crystal  symmetry  case  method  remark  conduction-band effective mass [m0]
Al4In3As6Sb  Imm2  -  r2SCAN  -  0.08
S (sulfur)  Pnnm  -3% biaxial strain in the (001) plane  r2SCAN+D3(BJ)  doubtful: the result may have an error that comes from the set-up or the analysis  0.76
BiCN2F  Cmcm  -  PBEsol  -  0.58
Mo5MgS8  F-43m  -  r2SCAN  doubtful: the gap is so narrow that the bands may be inverted  0.82
ZrCu2BeS4  I-42m  -  mBEEF  -  1.24
Ge2N2O  Cmc2_1  -  mBJ  -  0.39
Zn5CdS6  R3  +1.5% uniaxial strain along [11-20]  WC  -  0.16
Ga2MgSiO6  R3  -  r2SCAN  -  0.34